Simulation summary

wurtzite-type CoO(0001) surface with a bridging OH coverage of 5.7 nm⁻² (model of the native oxide of Co), MoO2Cl2 adsorbed on a full inhibitor layer of butylphosphonic acid (bound by BuPO3H2 → PC4H10O3* + H*; 2.8 per nm²), 1.40 nm² cell, gas at 10 Pa
functional: transition-state theory on HSE06-D3(BJ)//r2SCAN+rVV10
remark: not checked against measurements; with estimated vibrations
log10 of the equilibrium fractional coverage by the intact molecule, ignoring reactions (400 °C): -5.1

W(110) surface covered by half a monolayer of oxygen on triply coordinated sites in a (2×1) pattern, reaction MoCl5 → MoCl4* + Cl* at a full inhibitor layer of (dimethylamino)trimethylsilane (bound by SiMe3(NMe2) → SiC3H9* + C2H6N*; 1.2 per nm²), 1.70 nm² cell, gas at 10 Pa
functional: transition-state theory on r2SCAN+rVV10
remark: not checked against measurements; the product can fall back, so it assumes a further step that takes 1 s; with estimated vibrations
log10 of the net rate per site in s⁻¹, ignoring competing reactions (250 °C): 4.1
log10 of the net rate per site in s⁻¹, ignoring competing reactions (400 °C): 4.0
log10 of the net rate per site in s⁻¹, ignoring competing reactions (550 °C): 1.3

bare Ru(0001), tricarbonyl(trimethylenemethane)ruthenium adsorbed on a full inhibitor layer of benzoic acid (bound by PhCOOH → C7H5O2* + ½ H2; 1.9 per nm²), less one molecule per cell,, 1.57 nm² cell, gas at 10 Pa
functional: transition-state theory on r2SCAN+rVV10
remark: not checked against measurements; with estimated vibrations
log10 of the equilibrium fractional coverage by the intact molecule, ignoring reactions (250 °C): 0.0

Mo(110), with half a layer of O in threefold hollows (2×1), reaction Hf(NEtMe)4 → Hf(NEtMe)3* + NEtMe* (Hf(NEtMe)4 = tetrakis(ethylmethylamido)hafnium), 1.12 nm² cell
functional: rev-vdW-DF2//r2SCAN+rVV10
remark: not checked against measurements
reaction energy (from the separated reactants to the adsorbed products): -2.29 eV

clean (100) surface of TiN, reaction Si2Cl6 → SiCl3* + SiCl3*, 1.16 nm² cell, gas at 10 Pa
functional: transition-state theory on rev-vdW-DF2//r2SCAN+rVV10
remark: this method missed its lab check on sticking probabilities; the adsorbed molecule has a nearly broken bond
Arrhenius activation energy of the reaction from the adsorbed state (250 °C): 0.54 eV

a-Al2O3 with an OH site density of 7.2 sites/nm², trimethylindium adsorbed on a full inhibitor layer of aniline (bound by aniline + OH* → C6H6N* + H2O; 4.5 per nm²), less one molecule per cell,, 1.11 nm² cell
functional: r2SCAN+rVV10
remark: one patch of a glass that a learned potential made; the slab has a lower form
shortest distance from the molecule's C to the surface's Al: 2.49 Å
height of the precursor's In above the undisturbed layer's top heavy atom: -0.6 Å
net Bader charge of the adsorbed molecule: -0.03 e

methylated a-SiO2 (SiOCH model) with 2.8 Si-CH3 and 1.4 OH per nm², reaction O-H* + Ni(dmap)2 → O-Ni(dmap)* + Hdmap (Ni(dmap)2 = bis(1-dimethylamino-2-propoxo)nickel), 1.45 nm² cell, gas at 10 Pa
functional: transition-state theory on r2SCAN+rVV10
remark: not checked against measurements; one patch of a glass that a learned potential made; the slab may have a lower form
Arrhenius activation energy of desorption of the gaseous product (250 °C): 1.24 eV
log10 of the prefactor of desorption of the gaseous product in s⁻¹ (250 °C): 19.4
log10 of the rate constant of desorption of the gaseous product in s⁻¹ (250 °C): 7.4

bare Cu(111), reaction Ru(tmm)(CO)3 → Ru(tmm)(CO)2* + CO* (Ru(tmm)(CO)3 = tricarbonyl(trimethylenemethane)ruthenium) at a full inhibitor layer of butanoic acid (bound by nPrCOOH → C4H7O2* + ½ H2; 6.1 per nm²), less one molecule per cell,, 1.48 nm² cell
functional: rev-vdW-DF2//r2SCAN+rVV10
remark: not checked against measurements; an unconfirmed saddle; the inhibitors move aside, over an unknown barrier
transition-state energy (relative to the separated reactants): 2.20 eV
activation barrier (from the adsorbed state): 2.53 eV
shift of the transition-state energy by the inhibitor (inhibited less uninhibited surface, each at its best site): 2.25 eV